r2SCAN+rVV10 with PBEsol's Born charges and ε∞ run on anatase TiO2 with 1 Nd for Ti and 1 Ta for Ti in 16 formula units, lowest arrangement found, stress-free, space group P1, the ideal anatase cell's axes a ≤ b, single domain at 0 K and fixed strain (remark: this method missed its lab check; functionals disagree over twofold along one direction; functionals disagree on whether it's polar; the cell is polar, so this may be a frozen ferroelectric's response) finished: smallest eigenvalue of the static dielectric tensor = 24.3, middle eigenvalue of the static dielectric tensor = 41.3, ε_static (largest eigenvalue) = 54.8
r2SCAN+rVV10 with PBEsol's Born charges and ε∞ run on BaZrO3 (perovskite, 8 f.u.) with Zn-for-Zr substitution (×1) and O vacancy (×1), Cm symmetry, lowest in energy of the configurations tested, zero-stress cell, axes apc ≤ bpc ≤ cpc, single domain at constant strain and 0 K (remark: this method missed its lab check; the cell is polar, so this may be a frozen ferroelectric's response; its symmetry isn't settled) finished: smallest eigenvalue of the static dielectric tensor = 41.6, middle eigenvalue of the static dielectric tensor = 41.7, ε_static (largest eigenvalue) = 42.0
LDA run on perovskite PbTiO3, (110) film at +2% biaxial strain, space group P1, pseudocubic axes a ≤ b, single domain at 0 K and fixed strain (remark: the same calculation in r2SCAN+rVV10 missed its lab check; the cell is polar, so this may be a frozen ferroelectric's response; one mode may be slightly unstable) finished: smallest eigenvalue of the static dielectric tensor = 30.2, middle eigenvalue of the static dielectric tensor = 164, ε_static (largest eigenvalue) = 498
r2SCAN+rVV10 with PBEsol's Born charges and ε∞ run on Ca5Ti4O13 (Ruddlesden-Popper), stress-free, space group Cmc2_1, ideal Ruddlesden-Popper cell axes a ≤ b, single domain at 0 K and fixed strain (remark: this method missed its lab check; functionals disagree over twofold along one direction; the cell is polar, so this may be a frozen ferroelectric's response) finished: smallest eigenvalue of the static dielectric tensor = 41.8, middle eigenvalue of the static dielectric tensor = 206, ε_static (largest eigenvalue) = 270
r2SCAN+rVV10 with PBEsol's Born charges and ε∞ run on BaTiO3 in the perovskite structure with 2 Na and 2 Ta substituting for Ba and Ti, respectively, per 8 f.u., single SQS supercell, relaxed to zero stress, Cm symmetry, pseudocubic lattice with a ≤ b ≤ c, monodomain at 0 K, strain clamped (remark: this method missed its lab check; the cell is polar, so this may be a frozen ferroelectric's response; its force constants are noisier than usual) finished: smallest eigenvalue of the static dielectric tensor = 37.5, middle eigenvalue of the static dielectric tensor = 64.7, ε_static (largest eigenvalue) = 83.6
LDA run on perovskite BaTiO3 with 1 Ce for Ti in 8 formula units, stress-free, space group R3m, pseudocubic axes a ≤ b ≤ c, single domain at 0 K and fixed strain (remark: the same calculation in r2SCAN+rVV10 missed its lab check; the cell is polar, so this may be a frozen ferroelectric's response) finished: smallest eigenvalue of the static dielectric tensor = 28.0, middle eigenvalue of the static dielectric tensor = 44.9, ε_static (largest eigenvalue) = 44.9
LDA run on KNbO3 (perovskite), (110) film, +2% equibiaxial in-plane strain, Cm phase, pseudocubic axes labelled so that a ≤ b, single-domain at 0 K and fixed strain (remark: the same calculation in r2SCAN+rVV10 missed its lab check; functionals disagree over twofold along one direction; functionals give different space groups; the cell is polar, so this may be a frozen ferroelectric's response; one mode may be slightly unstable) finished: smallest eigenvalue of the static dielectric tensor = 24.3, middle eigenvalue of the static dielectric tensor = 83.0, ε_static (largest eigenvalue) = 90.9
LDA run on BaTiO3 in the perovskite structure with 1 Ta and 1 N substituting for Ti and O, respectively, per 8 f.u., Cm symmetry, lowest in energy of the configurations tested, zero-stress cell, axes apc ≤ bpc ≤ cpc, single domain at constant strain and 0 K (remark: the same calculation in r2SCAN+rVV10 missed its lab check; the cell is polar, so this may be a frozen ferroelectric's response) finished: smallest eigenvalue of the static dielectric tensor = 54.6, middle eigenvalue of the static dielectric tensor = 77.5, ε_static (largest eigenvalue) = 98.5